Calculated properties

Within r2SCAN ΔSCF, an O atom (of a hydroxyl; neighbours Zn at 1.92 Å (which has 4 O), Zn at 2.02 Å (4 O), In at 2.34 Å (6 O); H at 1.031 Å; 1.03 Å from the defect) at interstitial H (charge +1; as a hydroxyl; nearest metals Zn at 2.3 Å, Zn at 2.4 Å, Zn at 2.5 Å, In at 2.6 Å and Zn at 2.7 Å) in amorphous InZnO_x (In/Zn = 1/2) (remark: a learned potential made the glass; includes a lasting rearrangement of the glass; without the cell's charged background, about 0.2 eV higher per unit of positive charge) is found to have a ΔE_B(O 1s) with respect to the pristine-film O average of 1.40 eV.
A Si atom (in a molecule with no bond to the surface; bonded to 3 O and C) of intact adsorbed SiPh(OMe)3 on α-cristobalite SiO2(101) with 2.4 OSiMe3 and 2.4 OH per nm² (coverage 0.61 per nm²) was studied in PBEsol ΔSCF on r2SCAN+rVV10 geometries (remark: its lab check passed, but had no case like this; one of several forms of this termination), where its Si 2p3/2 binding energy (referenced to the vacuum level of the adsorbate-free surface, calibrated to one measured line) equals 106.83 eV and its ΔE_B(Si 2p3/2) relative to the substrate line equals -0.75 eV.
The reaction Si-O + CH3OH → Si-OCH3 + H-O of one molecule with one Si-O bond in BPSG (Si28B6P4O75 model, Si:B:P = 14:3:2) (at one 1.61 Å bond picked as typical, with the attacked Si bonded to 4 O, and the leaving O to 2 Si at an angle of 137° to the bond) was studied in r2SCAN+rVV10 (remark: not checked against measurements; the glass is a bond-switching model), where its energy of the unreacted molecule adjacent to the bond vs. the isolated molecule and guest-free glass equals 0.08 eV.
hydrogen loss from adsorbed SiHBr3 (SiHBr3* → SiBr3* + H*) on the Si/Ti-terminated C54-TiSi2(131) slab with bulk axes a < b < c was studied in harmonic transition-state theory on RPBE//rev-vdW-DF2 (remark: it probably has a faster way to split), where its base-10 logarithm of the forward reaction rate constant in s⁻¹ at 200 °C equals 12.9, its base-10 logarithm of the forward reaction rate constant in s⁻¹ at 300 °C equals 13.0, its base-10 logarithm of the forward reaction rate constant in s⁻¹ at 400 °C equals 13.0, its log10 k_b (s⁻¹ per site, unit coverages) at 300 °C equals 2.4 and its log10 of the reactive sticking coefficient at 300 °C equals -2.4.
Within PBEsol ΔSCF on r2SCAN+rVV10 geometries, a Cl atom (bonded to Si of the surface) of reacted ClF3 (split into Cl (on Si) and 3 × F (on Si)) on Si0.5Ge0.5(100)(2×1) surface with one chlorine atom bonded to each end of every dimer (coverage 0.82 per nm²) (remark: not checked against measurements; one random arrangement of the alloy; other products may be lower) is found to have a Cl 2p3/2 core-level shift with respect to Cl bound to 3 F atoms in gaseous ClF3 of -7.29 eV.
The V_Si–S_C complex in 4H-SiC (4H polytype, charge 0, spin 1, on the hexagonal site of C and the hexagonal site of Si, about Cs symmetry, nucleus: Si with 4 C at 1.82 to 1.92 Å, 3.69 Å from the atom with the most spin, mean of 2 alike) was studied in r2SCAN on HSE06 geometries (remark: the isotropic part lacks core polarization), where its Si-29 contact hyperfine constant equals 9.83 MHz and its axial spin-dipolar term b of the ²⁹Si A-tensor (A∥ = a_iso + 2b) equals -0.46 MHz.
Within HSE06, tetragonal (P42/nmc) Hf0.5Zr0.5O2 with Na on 6.25% of the cation sites and compensating vacancies on 4.69% of the O sites (stress-free, one quasi-random Hf15Zr15Na2O61 cell) (remark: not checked against measurements; the tetragonal cell is distorted, and is tetragonal only on average) is found to have a one third of the trace of the optical dielectric tensor of 4.42.
Ir_Pt at the 60° 1/2⟨110⟩ dislocation in Pt (space group #225) (Burgers vector 1/2⟨110⟩, line along ⟨110⟩, glide plane (111), one defect per 8.3 Å of line) was studied in PBEsol (remark: the same calculation in r2SCAN missed its lab check in other metals; only the best place tried, as it's hardly bound or is repelled), where its binding energy to the dislocation (positive = attractive) equals 0.00 eV.
Within rev-vdW-DF2, the reaction RuO3(OH)* → RuO3* + OH* on Al/Ru-terminated RuAl(110) (remark: this method puts whole depositions too far uphill) is found to have an energy of reaction with all species adsorbed separately of -0.18 eV.
Within rev-vdW-DF2, the Ir–cyclo[C(CHCH3)CHCHCHCH] fragment on the Ir(111) surface carrying 3.9 preadsorbed N atoms per nm² (1.03 nm² cell) is found to have a total net Bader charge summed over the adsorbate atoms of 0.28 e, an adsorption-induced work function change of -1.48 eV and a harmonic ν_max of the adsorbate of 3157 1/cm.
the reaction N2H4* → NH2NH* + H* on Ru(0001) precovered with 5.9 CH3 per nm² (1.02 nm² cell) was studied in optB88-vdW//rev-vdW-DF2 (remark: not checked against measurements), where its energy of reaction with all species adsorbed separately equals -0.64 eV.
Within RPBE, ZrN (space group #225) (in tension along [111], other stresses relaxed) is found to have a true tensile stress σ at ε = 15% of 42.9 GPa and a true tensile stress σ at ε = 17.5% of 49.2 GPa.
Within LAK on r2SCAN geometries, an In atom (bonded to 4 O; 3.96 Å from the defect) at an O vacancy holding two H (charge 0; as two H on metals; the missing O was bonded to 4 Zn; nearest metals Zn at 1.8 Å, Zn at 2.1 Å, Zn at 2.4 Å, Zn at 2.8 Å and Ga at 3.4 Å) in amorphous InGaZnO_x (In/Ga/Zn molar ratio 1/3/6) (remark: such values missed their lab check, which had only other elements; a learned potential made the glass) is found to have a C_Q (e²qQ/h) of ¹¹⁵In of -275 MHz.
Within r2SCAN + harmonic transition-state theory, P hopping between interstitial positions in IrSi (space group #62) (at rest P takes a site of Si and pushes that atom out, in the fastest direction, along [010]) (remark: not checked against measurements; the lowest interstitial has a host atom off its site, which may take a high barrier to reach; in the undisturbed crystal it would dissolve less, bind to vacancies more strongly and perhaps move faster; one saddle of the network is mostly a move of host atoms, with an assumed prefactor; one hop wasn't confirmed by a DFT saddle, so a barrier may be higher; most of the impurity would be trapped at vacancies, so a measured diffusivity would be lower) is found to have a log₁₀ D (D in m²/s) at 100 °C of -24.6, a log₁₀ D (D in m²/s) at 400 °C of -16.8, a log₁₀ D (D in m²/s) at 800 °C of -13.2, an effective activation energy of diffusivity, −k_B d(ln D)/d(1/T), at 400 °C of 1.28 eV and a log10 of the diffusion pre-exponential factor D_0 (m²/s) at 400 °C of -7.2.
The Ni_i defect in sapphire (Al2O3) (charge +3, spin 1/2, about Ci symmetry, nucleus: Al with 6 O at 1.80 to 1.98 Å and 1 Ni at 2.28 Å, 2.28 Å from the atom with the most spin, mean of 2 alike) was studied in r2SCAN on HSE06 geometries (remark: the isotropic part lacks core polarization), where its isotropic hyperfine parameter a for ²⁷Al equals -3.61 MHz and its b(²⁷Al) = (A_∥ − A_iso)/2 equals 1.14 MHz.
the gas-phase protolysis Ni(CH2CHCH2)Cp + PH3 → Ni(CH2CHCH2)(PH2) + CpH was studied in transition-state theory with Eckart tunneling on r2SCAN-D4//ωB97X-D3(BJ) (remark: the same calculation in ωB97M-V missed its lab check on rates), where its log10 k_HPL at 100 °C (k in cm³/molecule/s) equals -26.5, its log10 k_HPL at 200 °C (k in cm³/molecule/s) equals -22.4, its log10 k_HPL at 300 °C (k in cm³/molecule/s) equals -20.4 and its log10 k_HPL at 400 °C (k in cm³/molecule/s) equals -19.3.